Calculated properties

Calculations on In substituting for Si (next to 4 Si) in SnCSi6 (space group P-42m) (4.17% In) with DFT-PBE yield a unit cell dimension c of 5.282 angstrom, an average nearest-neighbor distance at the 4-coordinate dopant site of 2.595 angstrom and a per-atom volume change ΔV/V0 of 1.604 %.

With DFT-PBE, we obtain for an Y-for-Sr substitution (YSr) in BaSr2P2O8 (space group R-3m, No. 166) (substituted fraction x = 1/4) a unit cell dimension c of 20.46 angstrom, an average nearest-neighbor distance at the 10-coordinate dopant site of 2.769 angstrom and a per-atom volume change ΔV/V0 of 1.088 %.

With DFT (r2SCAN), we obtain for a Zn-for-Mg substitution (ZnMg) in Au2Mg intermetallic (space group I4/mmm, No. 139) (20% Zn substitution) (remark: doubtful) a unit cell dimension c of 8.865 angstrom.

With DFT-PBEsol, we obtain for a Sc-for-Hf substitution (ScHf) (site 3 of 3) in Hf5Co4Ni intermetallic (space group P4/mmm, No. 123) (20% Sc substitution) (remark: doubtful) a unit cell dimension c of 15.62 angstrom.